DFT results

crystal, space group, system, functional, remark, result
Mo2C, #60, "vacancy-mediated migration of Ir, on the Mo site, paired with a V_Mo, axes a < c < b", DFT-r2SCAN, -, q_Bader(Ir) at the transition state -0.35 e; local magnetic moment on Ir in the transition state 0 μB; defect relaxation volume in the saddle-point configuration -2.9 Å^3; closest Ir-C contact in the saddle-point configuration 2.08 Å; closest Ir-Mo contact in the saddle-point configuration 2.71 Å
interstitial Ir in OSG (SiCOH) (a quarter of bridging linkages CH2), -, "q = 0, mean over supercells", DFT-r2SCAN, the glass is a bond-switching model, "q_Bader(Ir) at the starting point of migration -0.99 e; M_tot at the migration IS 1 μB; nearest-neighbor distance of Ir in the initial state of migration 2.04 Å; E_strain(IS) of the amorphous host, migration 6.39 eV"
Ir atom dissolved interstitially in amorphous GeSe, -, "in the +2 charge state, mean over the most stable site of each cell", DFT-r2SCAN, a learned potential made the glass; charge or spin leaves the guest in some cells, Ir Bader charge -0.42 e; total magnetisation 1 μB
"Ir(111), with a quarter layer of O in fcc hollows (2×2)", -, "surface Ir atom (bonded to 9 Ir, and to N of the adsorbate; 1.1 Å below the adsorbate-free surface's top heavy atom) beside reacted SiH3(NMe2) (split into C2H7NSi (on Ir and O), H (on Ir) and OH (with O from the slab, with no bond to the surface)), coverage 0.98 per nm²", r2SCAN on r2SCAN+rVV10 geometries, other products may be lower, "Ir Bader charge (ground state) 0.13 e; net Bader charge of the core-ionized iridium atom, core-hole charge included -0.03 e"
an extra Ir atom in amorphous Ta3N5, -, "charge +1, mean over cells' lowest sites", DFT-r2SCAN, a learned potential made the glass, Ir Bader charge 0.54 e; total magnetisation 0.0 μB
TiSi2, Fddd, "Ir migration by the interstitial mechanism, axes a < b < c", DFT-r2SCAN, -, "QTAIM charge of Ir in the ground-state configuration -3.13 e; m_Ir, lowest-energy state 0 μB; ΔV_rel (ground state) 27.4 Å^3; nearest iridium-silicon separation in the lowest-energy state 2.22 Å; nearest iridium-titanium separation in the lowest-energy state 2.62 Å"